Relaxed structures from a DFT study of interstitial Zn at the Ga core of the perfect 60° dislocation in GaAs (F-43m)

They can include metastable forms and reference structures, such as a clean host or a free molecule. Learned potentials proposed many of the starting structures, and made any amorphous part.

The defect in the dipole's cell (As288Ga288Zn, charge -1, net moment 1 μB), relaxed in r2SCAN:
577
Lattice="18.9511 -19.7375 -0.8986 22.6495 19.7375 0.508 0 0 16.0337" pbc="T T T"
As 24.773 -0.443 -0.192
Ga 26.98 0.507 -0.205
As 23.003 -3.712 0.032
Ga 18.334 -2.885 0.009
Ga 25.314 -2.885 0.013
Ga 23.177 -6.173 0.148
As 16.098 -3.76 0.092
As 20.651 -16.857 0.204
Ga 23.03 -16.02 0.205
As 23.193 -13.554 0.236
As 25.613 -10.264 0.236
Ga 20.924 -9.455 0.225
As 20.87 -6.996 0.17
As 27.969 -6.892 0.212
Ga 16.264 -6.202 0.226
As 30.382 -3.393 0.215
Ga 16.114 -16.042 0.253
As 16.272 -13.589 0.32
Ga 25.558 -12.755 0.255
Ga 18.575 -12.745 0.262
As 18.62 -10.29 0.267
Ga 27.96 -9.411 0.277
Ga 30.32 -5.941 0.297
Ga 14.061 -9.494 0.383
As 14.009 -7.07 0.39
Ga 11.648 -3.023 0.417
As 11.142 -0.649 0.39
As 11.777 -10.308 0.507
Ga 32.89 -2.738 0.484
Ga 9.475 -6.373 0.62
As 40.451 -0.439 0.65
As 33.568 -0.313 0.598
Ga 35.952 0.422 0.638
As 7.162 -7.052 0.725
As 9.473 -3.99 0.744
As 36.456 2.853 0.818
Ga 5.175 -2.855 0.874
Ga 1.214 0.444 1.04
Ga 32.096 3.928 1.003
Ga 34.429 7.02 0.952
As 5.718 -0.439 1.071
Ga 8.143 0.332 1.069
As 8.826 2.746 1.141
As 32.116 6.325 1.051
As 29.861 3.086 1.213
Ga 29.811 10.277 1.166
Ga 11.36 3.456 1.273
As 11.316 6.008 1.258
Ga 13.652 6.93 1.336
Ga 27.55 7.086 1.266
As 13.657 9.451 1.283
As 27.516 9.505 1.271
As 16.067 12.761 1.348
Ga 25.332 13.591 1.344
As 18.403 6.15 1.421
As 25.301 6.197 1.377
Ga 20.709 6.981 1.42
As 20.669 9.443 1.383
Ga 16.002 10.275 1.352
Ga 22.972 10.282 1.36
As 23.029 12.739 1.38
Ga 18.426 13.556 1.392
As 18.629 16.019 1.443
As 25.509 16.043 1.417
As 16.251 2.833 1.478
As 23.192 2.859 1.538
Ga 18.553 3.684 1.512
Ga 25.422 3.752 1.453
Ga 21.002 16.863 1.455
As 14.445 -0.547 1.555
Ga 16.673 0.383 1.684
As 21.344 -0.446 1.779
Ga 23.598 0.417 1.774
Ga 30.254 0.726 1.793
As 28.143 -0.372 1.886
As 19.512 -3.722 2.038
Ga 21.788 -2.888 2.004
As 26.599 -3.662 2.076
Ga 14.933 -2.934 2.078
Ga 28.95 -2.763 2.128
As 17.198 -16.885 2.245
Ga 19.534 -16.023 2.214
Ga 22.038 -12.734 2.24
As 22.091 -10.27 2.232
Ga 24.422 -9.451 2.229
As 17.416 -7.021 2.231
As 24.387 -6.979 2.169
Ga 19.695 -6.177 2.166
Ga 26.715 -6.133 2.194
As 19.708 -13.566 2.259
Ga 15.168 -12.744 2.338
As 29.12 -10.308 2.3
Ga 17.477 -9.468 2.276
As 31.484 -6.883 2.32
As 15.192 -10.308 2.372
Ga 12.869 -6.274 2.412
Ga 33.86 -6.116 2.448
As 12.751 -3.861 2.4
Ga 10.634 -9.534 2.535
As 34.036 -3.633 2.491
As 10.612 -7.133 2.596
Ga 36.463 -2.867 2.557
As 36.993 -0.438 2.65
Ga 32.526 0.673 2.637
Ga 39.367 0.417 2.657
Ga 6.076 -6.209 2.754
Ga 8.465 -3.096 2.791
Ga 35.431 3.76 2.841
As 6.163 -3.777 2.852
As 35.527 6.187 2.933
As 2.286 -0.412 3.038
As 33.144 3.032 2.96
As 9.055 -0.729 3.095
Ga 4.661 0.44 3.072
As 5.21 2.868 3.105
Ga 7.657 3.626 3.139
Ga 30.984 7.094 3.085
As 30.961 9.5 3.143
Ga 28.741 3.891 3.226
As 7.762 6.117 3.165
As 28.702 6.303 3.247
Ga 10.141 6.901 3.24
As 12.668 2.705 3.317
Ga 12.491 10.328 3.269
Ga 26.392 10.306 3.294
As 26.427 12.742 3.332
Ga 13.149 0.234 3.436
Ga 14.988 3.636 3.437
As 14.877 6.123 3.365
As 21.877 6.159 3.432
Ga 17.205 6.965 3.409
Ga 24.154 7.011 3.384
As 17.18 9.441 3.365
As 24.109 9.46 3.359
Ga 19.508 10.262 3.385
As 19.575 12.727 3.394
Ga 21.902 13.565 3.392
As 22.105 16.023 3.45
Ga 24.438 16.894 3.434
As 19.759 2.855 3.546
As 26.57 2.917 3.466
Ga 22.033 3.702 3.527
As 17.892 -0.45 3.739
Ga 20.151 0.407 3.743
As 24.774 -0.439 3.837
Ga 26.981 0.5 3.817
As 23.013 -3.713 4.037
Ga 18.333 -2.885 4.02
Ga 25.322 -2.874 4.039
As 16.098 -3.759 4.102
As 20.648 -16.857 4.21
Ga 23.028 -16.022 4.212
As 23.191 -13.556 4.244
As 25.609 -10.271 4.245
Ga 20.925 -9.455 4.233
As 20.871 -6.995 4.178
As 27.96 -6.916 4.225
Ga 16.265 -6.2 4.235
Ga 23.18 -6.175 4.158
As 30.335 -3.431 4.212
Ga 16.112 -16.043 4.262
As 16.27 -13.588 4.328
Ga 25.556 -12.761 4.264
Ga 18.574 -12.745 4.27
As 18.62 -10.289 4.275
Ga 27.956 -9.431 4.287
Ga 30.305 -5.982 4.29
Ga 14.064 -9.49 4.392
As 14.01 -7.067 4.399
Ga 11.648 -3.026 4.424
As 11.142 -0.651 4.397
As 11.781 -10.301 4.516
Ga 32.88 -2.742 4.481
Ga 9.475 -6.376 4.627
As 33.502 -0.319 4.636
As 7.162 -7.057 4.731
As 40.448 -0.439 4.65
Ga 35.911 0.432 4.653
As 9.473 -3.993 4.752
As 36.451 2.858 4.826
Ga 5.176 -2.854 4.88
Ga 1.213 0.444 5.045
Ga 32.127 3.944 5.002
Ga 34.436 7.029 4.96
As 5.72 -0.438 5.077
Ga 8.143 0.332 5.076
As 8.826 2.746 5.149
As 32.125 6.338 5.062
As 29.884 3.119 5.211
Ga 29.813 10.271 5.171
Ga 11.359 3.455 5.281
As 11.315 6.006 5.266
Ga 13.652 6.925 5.346
Ga 27.561 7.061 5.276
As 13.659 9.445 5.292
As 27.521 9.487 5.28
Ga 25.332 13.596 5.347
As 18.402 6.149 5.429
As 25.306 6.19 5.386
Ga 20.707 6.981 5.428
As 20.668 9.442 5.391
Ga 16.004 10.27 5.359
Ga 22.97 10.284 5.367
As 23.03 12.74 5.387
As 16.071 12.755 5.354
Ga 18.43 13.553 5.4
As 25.51 16.046 5.421
As 16.25 2.833 5.487
Ga 18.552 3.684 5.522
Ga 25.44 3.745 5.465
As 18.637 16.017 5.452
Ga 21.007 16.862 5.465
As 14.445 -0.546 5.564
As 23.205 2.858 5.55
Ga 16.673 0.384 5.695
As 21.347 -0.445 5.795
As 28.264 -0.363 5.832
Ga 23.6 0.416 5.799
As 19.52 -3.72 6.046
Ga 21.798 -2.886 6.014
As 26.606 -3.655 6.094
Ga 14.932 -2.933 6.087
Ga 30.268 0.891 6.051
Ga 19.537 -16.022 6.222
Ga 22.04 -12.732 6.249
As 22.093 -10.267 6.24
Ga 24.425 -9.45 6.239
As 17.419 -7.018 6.24
As 24.39 -6.975 6.18
Ga 19.698 -6.174 6.175
Ga 26.72 -6.133 6.207
Ga 28.957 -2.775 6.15
As 17.201 -16.883 6.252
As 19.709 -13.564 6.266
Ga 15.175 -12.737 6.348
As 29.119 -10.315 6.311
Ga 17.481 -9.464 6.285
As 31.479 -6.888 6.324
As 15.197 -10.302 6.381
Ga 12.87 -6.272 6.42
As 12.75 -3.859 6.409
Ga 10.636 -9.531 6.544
Ga 33.86 -6.13 6.451
As 34.027 -3.649 6.486
As 10.613 -7.131 6.605
Ga 36.461 -2.872 6.559
As 36.994 -0.44 6.642
Ga 39.372 0.419 6.658
Ga 32.582 0.705 6.7
Ga 6.076 -6.207 6.758
Ga 8.466 -3.095 6.798
As 6.163 -3.775 6.859
Ga 35.451 3.777 6.854
As 35.534 6.201 6.944
As 2.29 -0.413 7.041
As 33.164 3.065 6.978
As 9.055 -0.728 7.103
Ga 4.663 0.439 7.079
As 5.21 2.867 7.112
Ga 7.657 3.624 7.147
Ga 30.991 7.101 7.095
As 7.761 6.115 7.174
Ga 10.141 6.896 7.25
As 30.963 9.506 7.152
As 12.667 2.706 7.325
Ga 28.778 3.872 7.267
As 28.717 6.291 7.267
Ga 12.49 10.322 7.275
Ga 26.388 10.318 7.288
As 26.425 12.751 7.333
Ga 13.147 0.235 7.444
Ga 14.986 3.636 7.446
As 14.877 6.121 7.374
As 21.877 6.159 7.438
Ga 17.205 6.964 7.417
Ga 24.153 7.012 7.387
As 17.181 9.439 7.373
As 24.109 9.461 7.363
Ga 19.509 10.26 7.393
As 19.579 12.725 7.401
Ga 21.905 13.564 7.399
Ga 24.443 16.893 7.442
As 26.599 2.906 7.473
Ga 22.038 3.702 7.534
As 22.111 16.021 7.456
As 19.763 2.856 7.554
As 17.894 -0.448 7.75
As 24.833 -0.433 7.836
Ga 20.154 0.409 7.756
Ga 27.064 0.489 7.801
As 23.022 -3.706 8.048
Ga 18.336 -2.883 8.027
As 16.1 -3.757 8.109
Ga 25.336 -2.872 8.068
As 20.651 -16.856 8.218
Ga 23.03 -16.021 8.22
Ga 20.929 -9.451 8.243
As 20.876 -6.991 8.187
As 27.96 -6.915 8.238
Ga 16.267 -6.198 8.244
Ga 23.185 -6.169 8.17
As 30.34 -3.437 8.22
Ga 16.126 -16.038 8.273
As 16.277 -13.584 8.337
As 23.192 -13.555 8.253
Ga 25.556 -12.76 8.273
Ga 18.58 -12.741 8.279
As 18.624 -10.286 8.284
As 25.609 -10.27 8.255
Ga 27.956 -9.431 8.297
Ga 30.308 -5.99 8.301
Ga 14.066 -9.487 8.401
As 14.011 -7.065 8.407
Ga 11.648 -3.023 8.434
As 11.141 -0.648 8.406
As 11.783 -10.298 8.525
Ga 32.884 -2.777 8.486
Ga 9.476 -6.371 8.636
As 33.565 -0.36 8.628
As 40.458 -0.439 8.648
As 7.163 -7.048 8.739
Ga 35.967 0.436 8.665
As 9.473 -3.989 8.761
As 36.465 2.866 8.838
Ga 5.177 -2.855 8.89
Ga 1.22 0.444 9.048
Ga 32.12 3.95 9.016
Ga 34.437 7.032 8.971
As 5.719 -0.439 9.086
Ga 8.143 0.331 9.085
As 32.125 6.344 9.076
As 8.825 2.745 9.158
Ga 29.812 10.282 9.177
As 29.905 3.073 9.276
Ga 11.358 3.455 9.29
As 11.315 6.006 9.276
Ga 27.546 7.102 9.259
As 13.658 9.444 9.3
As 27.514 9.517 9.275
As 18.402 6.151 9.437
As 25.307 6.194 9.384
Ga 13.651 6.925 9.354
Ga 20.708 6.982 9.435
As 20.669 9.443 9.399
Ga 16.005 10.265 9.367
Ga 22.972 10.284 9.374
As 16.072 12.749 9.359
As 23.03 12.74 9.396
Ga 18.431 13.55 9.405
Ga 25.333 13.593 9.356
As 25.51 16.044 9.432
As 16.249 2.834 9.495
Ga 18.551 3.686 9.529
Ga 25.449 3.747 9.463
As 18.641 16.013 9.451
Ga 21.011 16.862 9.468
As 14.443 -0.544 9.571
As 23.214 2.86 9.554
Ga 16.67 0.385 9.702
As 21.372 -0.439 9.797
Ga 23.635 0.42 9.799
As 28.297 -0.375 9.852
Ga 21.8 -2.882 10.023
As 19.521 -3.715 10.052
As 26.619 -3.649 10.117
Ga 14.934 -2.93 10.095
Ga 19.543 -16.02 10.232
As 22.095 -10.265 10.25
Ga 24.426 -9.445 10.25
As 17.421 -7.015 10.248
As 24.393 -6.971 10.191
Ga 19.7 -6.17 10.183
Ga 26.724 -6.126 10.224
Ga 28.989 -2.789 10.191
As 17.21 -16.882 10.263
As 19.712 -13.562 10.276
Ga 22.042 -12.73 10.259
As 29.119 -10.31 10.323
Ga 17.484 -9.461 10.293
As 31.481 -6.888 10.335
Ga 30.297 0.854 10.264
Ga 15.182 -12.733 10.356
As 15.2 -10.298 10.39
Ga 12.873 -6.267 10.429
As 12.752 -3.855 10.417
Ga 33.863 -6.136 10.456
As 34.047 -3.658 10.489
Ga 10.641 -9.52 10.552
As 10.616 -7.123 10.613
Ga 36.475 -2.877 10.56
As 37.039 -0.45 10.645
Ga 39.4 0.418 10.662
Ga 32.717 0.704 10.67
Ga 6.076 -6.207 10.769
Ga 8.465 -3.095 10.808
As 6.163 -3.775 10.87
Ga 35.469 3.783 10.869
As 33.176 3.083 10.985
As 35.54 6.207 10.953
As 9.054 -0.728 11.112
As 2.287 -0.413 11.05
Ga 4.661 0.439 11.087
As 5.21 2.867 11.121
Ga 30.987 7.128 11.098
Ga 7.657 3.625 11.156
Ga 28.769 3.989 11.239
As 7.762 6.117 11.183
As 30.966 9.527 11.159
As 12.667 2.706 11.334
As 28.693 6.379 11.253
Ga 10.14 6.9 11.259
Ga 12.49 10.326 11.283
Ga 26.389 10.313 11.302
As 26.426 12.748 11.345
As 14.876 6.124 11.384
As 21.878 6.16 11.444
Ga 17.205 6.966 11.426
Ga 24.156 7.01 11.392
As 17.18 9.441 11.384
As 24.11 9.46 11.371
Ga 19.509 10.262 11.402
As 19.576 12.726 11.41
Ga 21.903 13.565 11.408
Ga 13.147 0.235 11.454
As 26.614 2.946 11.473
Ga 14.986 3.638 11.455
Ga 22.036 3.703 11.535
As 22.107 16.023 11.466
Ga 24.441 16.893 11.45
As 19.762 2.857 11.557
As 17.895 -0.447 11.751
Ga 20.155 0.409 11.752
Ga 27.052 0.53 11.774
As 24.836 -0.429 11.856
Ga 18.336 -2.882 12.034
As 16.1 -3.756 12.117
As 23.023 -3.699 12.052
Ga 25.342 -2.879 12.1
As 20.653 -16.857 12.228
Ga 23.031 -16.021 12.23
As 20.876 -6.989 12.195
Ga 23.184 -6.163 12.18
Ga 16.13 -16.037 12.284
As 16.277 -13.584 12.346
As 23.194 -13.554 12.262
Ga 25.558 -12.755 12.281
Ga 18.581 -12.74 12.289
As 18.624 -10.285 12.292
As 25.613 -10.265 12.264
Ga 20.929 -9.449 12.252
Ga 27.958 -9.413 12.307
As 27.969 -6.896 12.253
Ga 16.268 -6.196 12.252
Ga 30.318 -5.946 12.302
As 30.357 -3.413 12.256
Ga 14.07 -9.482 12.41
As 14.013 -7.061 12.415
Ga 11.648 -3.022 12.442
As 11.141 -0.648 12.415
As 11.787 -10.288 12.534
Ga 32.872 -2.791 12.469
Ga 9.475 -6.372 12.646
As 33.653 -0.384 12.608
As 40.459 -0.439 12.665
Ga 36.018 0.425 12.665
As 7.162 -7.049 12.75
As 9.473 -3.989 12.77
As 36.473 2.86 12.847
Ga 5.175 -2.854 12.899
Ga 30.307 0.884 12.897
Ga 32.122 3.995 13.014
Ga 34.446 7.045 12.98
As 5.717 -0.438 13.095
Ga 8.141 0.332 13.094
Ga 1.22 0.443 13.061
As 32.129 6.38 13.078
As 8.825 2.746 13.167
As 29.861 3.242 13.248
Ga 29.811 10.28 13.19
Ga 11.359 3.456 13.299
As 11.315 6.008 13.285
Ga 27.545 7.095 13.29
As 13.657 9.451 13.312
As 27.514 9.512 13.296
As 18.403 6.151 13.445
As 25.302 6.194 13.396
Ga 13.651 6.931 13.364
Ga 20.709 6.982 13.443
As 20.669 9.443 13.408
Ga 16.003 10.272 13.378
Ga 22.972 10.283 13.383
As 23.029 12.74 13.404
As 16.068 12.756 13.374
Ga 18.427 13.552 13.416
Ga 25.332 13.593 13.366
As 25.508 16.045 13.441
As 16.25 2.834 13.502
Ga 18.553 3.685 13.535
Ga 25.437 3.747 13.466
As 18.636 16.015 13.467
Ga 21.007 16.862 13.48
As 14.445 -0.546 13.579
As 23.201 2.863 13.557
Ga 16.674 0.384 13.708
As 21.351 -0.444 13.796
Ga 23.604 0.423 13.796
As 28.272 -0.346 13.909
Ga 21.794 -2.887 14.026
As 19.516 -3.72 14.06
As 26.636 -3.618 14.119
Ga 14.933 -2.932 14.103
Ga 19.542 -16.021 14.241
As 24.393 -6.972 14.197
Ga 19.696 -6.175 14.191
Ga 26.71 -6.084 14.224
Zn 28.99 -2.773 14.195
As 17.209 -16.884 14.274
As 19.712 -13.564 14.285
Ga 22.041 -12.731 14.267
As 22.094 -10.267 14.257
As 29.121 -10.305 14.328
Ga 17.478 -9.467 14.302
Ga 24.424 -9.443 14.256
As 17.418 -7.02 14.256
As 31.476 -6.866 14.345
Ga 15.17 -12.745 14.365
As 15.194 -10.308 14.398
Ga 12.87 -6.271 14.438
As 12.751 -3.858 14.426
Ga 33.856 -6.116 14.471
As 34.022 -3.637 14.508
Ga 10.635 -9.528 14.562
As 10.613 -7.129 14.622
Ga 36.457 -2.872 14.573
Ga 32.67 0.69 14.555
As 37.036 -0.449 14.674
Ga 39.394 0.415 14.68
Ga 6.075 -6.207 14.779
Ga 8.465 -3.095 14.817
As 6.163 -3.775 14.878
Ga 35.436 3.756 14.87
As 33.128 3.055 14.973
As 35.527 6.186 14.959
As 9.055 -0.728 15.121
As 2.285 -0.413 15.064
Ga 4.66 0.439 15.098
As 5.21 2.868 15.131
Ga 30.979 7.108 15.115
Ga 7.657 3.626 15.165
As 7.763 6.119 15.191
As 30.96 9.511 15.171
As 12.668 2.706 15.342
Ga 28.729 3.913 15.298
As 28.694 6.323 15.276
Ga 10.141 6.904 15.267
Ga 12.488 10.342 15.294
Ga 26.388 10.316 15.316
Ga 30.306 0.183 15.368
As 14.878 6.124 15.391
Ga 17.206 6.966 15.435
Ga 24.154 7.01 15.405
As 17.18 9.443 15.393
As 24.109 9.46 15.382
Ga 19.509 10.263 15.411
As 19.575 12.728 15.42
As 26.425 12.75 15.356
Ga 21.902 13.565 15.418
Ga 13.148 0.235 15.461
As 26.56 2.926 15.493
Ga 14.988 3.637 15.462
Ga 22.033 3.703 15.545
As 21.876 6.16 15.455
As 22.105 16.023 15.477
Ga 24.439 16.892 15.461
As 19.76 2.855 15.566
As 17.893 -0.45 15.761
Ga 20.153 0.407 15.761
